Calculations on an interstitial fluorine atom adjacent to a zinc dopant on an indium site in c-In2O3 (charge -1, spin 1/2, on the In site with 6 O at a mean 2.18 Å, about C1 symmetry, nucleus: In with 6 O at 2.13 to 2.27 Å, 2.27 Å from the atom with the most spin) with DD-PBE0 on HSE06 geometries (remark: the isotropic part lacks core polarization) yield a ¹¹⁵In isotropic hyperfine constant of -69.8 MHz and an axial component of the ¹¹⁵In hyperfine tensor, (A∥ − a_iso)/2 of -2.33 MHz.